Formula, Space group, Method, Second-order elastic constant C11 [GPa], Second-order elastic constant C12 [GPa], Second-order elastic constant C13 [GPa], Second-order elastic constant C33 [GPa], Second-order elastic constant C44 [GPa]
AgCu₃S₂, R-3m, PET-OMAD-S (machine-learned potential), -9.52, 214.0, 61.95, 85.92, -21.84